Simulation summary

crystal; functional; work of separation [J/m²]; shortest distance across [Å]; contact potential [eV]
film of MoSi2-type TaNi2(001) on cubic HoTe(100); r2SCAN+rVV10; 2.24; 2.64; 1.81
film of orthorhombic NiGe(011) on hexagonal LaCu2(10-11); r2SCAN+rVV10; 2.89; 2.38; 1.71